Simulation summary

rutile titanium(IV) oxide [P4_2/mnm], (001) in-plane biaxial strain of -0.5% / PBE0 / theoretical band gap 4.09 eV; vs measured: unstrained TiO2 (rutile, P42/mnm): band gap 3.0 eV (direct)